DFT results

formula & space group & case & theory & remark & result \\
\hline
non-crystalline InGaZnO4 & - & 11 O atoms (those within 4 Å of the defect) at interstitial H (charge -1; as H on metal; nearest metals Zn at 1.6 Å, Zn at 1.8 Å, Ga at 2.6 Å, Zn at 2.7 Å and In at 3.2 Å) & r²SCAN & not checked against measurements; a learned potential made the glass; usually not the lowest form at this charge; without the cell's charged background, about 0.2 eV higher per unit of positive charge & mean initial-state O 1s binding-energy shift (relative to the same atoms without the defect) -0.12 eV \\
α-quartz SiO2 & P3221 & interstitial C, charge -1, C1 symmetry & RPBE at r²SCAN's lattice & - & bond length C-O (at the defect) 1.347 Å \\
β-phase Si3N4(0001) with surface group densities of 6.0 nm⁻² (NH2) and 6.0 nm⁻² (NH) & - & reaction N-SiH2(NHtBu)* + NH3 → N-SiH2(NH2)* + tBuNH2 (co-reactant's ligand exchange; following N-H* + SiH2(NHtBu)2 → N-SiH2(NHtBu)* + tBuNH2; the grafted Si is bonded to one NH of the surface), surface supercell of 1.50 nm² & transition-state theory on rev-vdW-DF2//r²SCAN+rVV10 & r2SCAN+rVV10 missed its lab check on barriers & log10 of the rate constant of crossing the barrier in s⁻¹ (from the adsorbed state, 300 °C) -0.1; log10 of the rate constant of crossing the barrier in s⁻¹ (from the adsorbed state, 400 °C) 1.6 \\
monoclinic HfO2 & P21/c & C on O's site next to interstitial H, charge -1, at a 4-fold site of O, C1 symmetry, local vibrational mode: the 2nd highest of 2, a bend or wag of H across its bond to C & HSE06 at r²SCAN's lattice & - & harmonic wavenumber 1106 cm-1 \\
diamond cubic Si & Fd-3m & C on Si's site next to interstitial H, charge +1, C3v symmetry, local vibrational mode: the 2nd highest of 4, a bend or wag of H across its bond to C, 2-fold degenerate & RPBE at r²SCAN's lattice & - & harmonic wavenumber (64-site cell) 868 cm-1 \\
gas-phase silylation Ir(MeCp)(chd) + SiH4 → Ir(SiH3)(chd) + MeCpH & - & MeCpH: 1-methylcyclopentadiene, chd: 1,3-cyclohexadiene & ωB97M-V//ωB97X-D3(BJ) & - & Eckart tunneling factor at the highest transition state (100 °C) 1; Eckart tunneling factor at the highest transition state (200 °C) 1; Eckart tunneling factor at the highest transition state (300 °C) 1; Eckart tunneling factor at the highest transition state (400 °C) 1 \\
F2 adsorbate on dimerized Si0.5Ge0.5(100), 2×1 reconstruction, every dimer atom carrying exactly one Cl & - & coverage 0.82 per nm², reacted: split into 2 × F (on Si), 1 F-F bond opened & r²SCAN+rVV10 & not checked against measurements; one random arrangement of the alloy; other products may be lower & reactive adsorption energy from the gas (negative if exothermic) -7.06 eV \\
4H-SiC & - & As_{Si}–C_{i} pair, 4H polytype, charge 0, spin 1/2, on the hexagonal site of Si, about Cs symmetry, nucleus: C with 1 C at 1.40 Å, 1 As at 1.77 Å and 3 Si at 1.98 to 2.22 Å, part of the defect and with the most spin & DD-PBE0 on HSE06 geometries & - & isotropic ¹³C hyperfine coupling a 36.4 MHz; axial ¹³C hyperfine coupling b (A∥ = a + 2b) 44.0 MHz; net spin on the atom (in its Voronoi cell) 0.468 electrons \\